First-principles data

Compound & System & Functional & Remark & net Al growth per cycle at 100 °C [atoms/nm²] & net Ru growth per cycle at 100 °C [atoms/nm²] & net Al growth per cycle at 200 °C [atoms/nm²] & net Ru growth per cycle at 200 °C [atoms/nm²] \\
\hline
thermal ALD of RuAl on Al-terminated RuAl(100) from RuO4, then Al(CH3)3, then H2 & doses: 10 Pa for 2 s then 100 Pa for 10 s then 100 Pa for 10 s, with 5 s purges & a mean-field microkinetic model on rev-vdW-DF2 (worse than guessing on published processes) & this model missed its lab check; saturation is unsure, as dense layers rebuild the surface; no growth of RuAl, with solid Al2O3 favoured; that may be false, as this functional puts deposition too far uphill & 0.00 & 0.00 & 0.00 & 0.00 \\